Computed values

* antifluorite Ca₂Si: DFT (r2SCAN) calculated E_gap 0.8 eV; vs measured: Ca2Si (Pnma): band gap 0.9 eV (298 K)
* hexagonal K₂S₂ (space group P6̄2m, #189): hybrid DFT (HSE06) calculated E_gap 2.6 eV